Calculated properties

When the (011) face of C10H12FeN6O2PdS4 (P-1, no. 2) (terminated by C over H, from the bulk band edges) is calculated with HSE06, the electron affinity is 4.01 eV. When the (100) face of BaTa2O6 (barium metatantalate) (Pbam, no. 55) (terminated by O over O and O, from the bulk band edges) is calculated with r²SCAN, the electron affinity is 2.92 eV.